Simulation summary

TASK on r2SCAN geometries run on heavily doped GaAs (F-43m) with 1.56% substitution of As by S ([S] = 3.4×10²⁰ cm⁻³), neutral dopants arranged periodically, fixed undoped r2SCAN cell, without spin-orbit interaction (remark: not checked against measurements; the Fermi level is uncertain; the sampled k-points may miss some valleys) finished: E_F − E_C = 0.601 eV
r2SCAN+rVV10 with PBEsol's Born charges and ε∞ run on perovskite SrTiO3 with 1 Zr for Ti in 4 formula units, (001) film at -2% biaxial strain, space group P4, pseudocubic axes a ≤ b, single domain at 0 K and fixed strain (remark: this method missed its lab check; for one orientation of the dopants; the cell is polar, so this may be a frozen ferroelectric's response; r2SCAN+rVV10 missed a lab check of how strain shifts anatase's soft mode; omits the quantum motion that keeps real SrTiO3 non-polar) finished: field-induced polarization perpendicular to the film at 1 MV/cm, for the softer field polarity = 3.66 μC/cm², stored energy density at an out-of-plane field of 1 MV/cm in the softer direction = 1.85 J/cm³
transition-state theory on r2SCAN+rVV10 run on hydroxylated (101) surface of α-cristobalite SiO2, 4.9 OH nm⁻², all single silanols, reaction O-GaEt2* + H2O + H2O → O-GaEt(OH)* + C2H6 + H2O (co-reactant's ligand exchange; following O-H* + GaEt3 → O-GaEt2* + C2H6; the grafted Ga is bonded to one O and one OH of the surface), cell cross-section 1.63 nm² parallel to the surface (remark: this method missed its lab check on barriers) finished: log10 of the rate coefficient in s⁻¹ for crossing the barrier out of the adsorbed state at 100 °C = -0.1, log10 of the rate coefficient in s⁻¹ for crossing the barrier out of the adsorbed state at 200 °C = 2.5, log10 of the rate coefficient in s⁻¹ for crossing the barrier out of the adsorbed state at 300 °C = 4.2, log10 of the rate coefficient in s⁻¹ for crossing the barrier out of the adsorbed state at 400 °C = 5.4
ωB97M-V//ωB97X-D3(BJ) run on gaseous MgH(vinyl), name: hydrido(vinyl)magnesium (remark: not checked against measurements) finished: IP_vert = 9.27 eV, adiabatic ionization energy = 8.55 eV, adiabatic electron affinity (EA_a) = 0.07 eV, anion vertical electron detachment energy (VEDE) = 0.56 eV
HSE06 on r2SCAN geometries run on a-InGaZnO4 model prepared by cooling at 270 K/ps, O atom (bonded to 1 In, 1 Ga and 2 Zn; 3.23 Å from the defect) at an O vacancy holding two H (charge +2; as one H on metal and a hydroxyl; the missing O was bonded to 1 In, 1 Ga and 2 Zn; nearest metals Ga at 1.8 Å, Zn at 2.1 Å, In at 2.3 Å, Zn at 2.5 Å and Zn at 3.3 Å) (remark: such values missed their lab check; a learned potential made the glass; the sign means little, as η is near 1) finished: C_Q(¹⁷O) = -3.02 MHz
CCSD(T)//ωB97X-D3(BJ) run on SiCl2⁻ formation from gaseous Si(SiH3)Cl2 by electron-induced dipolar dissociation with loss of SiH3⁺ (remark: not checked against measurements) finished: thermochemical threshold at 0 K = 8.43 eV
optB88-vdW//r2SCAN+rVV10 run on amorphous Si3N4 with 4.3×10¹⁴ cm⁻² NH2 and 4.3×10¹⁴ cm⁻² NH, reaction CF3C2H4SH → C3H4F3S* + H* (by S-H scission, opening one of the surface's Si-N bonds), cell footprint 1.16 nm² (remark: not checked against measurements; its edge-sharing tetrahedra may be unusually reactive; one patch of a glass that a learned potential made; the slab has a lower form) finished: adsorbed-product state energy with respect to the isolated reactants = -0.64 eV
DD-r2SCAN run on baddeleyite-type HfO2, Tc on Hf's site, net spin 0 μB at charge +3 and 1 μB at charge +2 (remark: such values missed their lab check) finished: relaxation energy in charge state +3, from the equilibrium geometry of charge state +2 = 0.85 eV, dimensionless Huang–Rhys coupling constant S for the defect relaxing in charge state +3 from its charge +2 geometry = 21, accepting-mode phonon energy ħΩ for charge state +3, along the +3/+2 configuration coordinate = 32 meV, relaxation energy in charge state +2, from the equilibrium geometry of charge state +3 = 0.96 eV, dimensionless Huang–Rhys coupling constant S for the defect relaxing in charge state +2 from its charge +3 geometry = 24, accepting-mode phonon energy ħΩ for charge state +2, along the +3/+2 configuration coordinate = 33 meV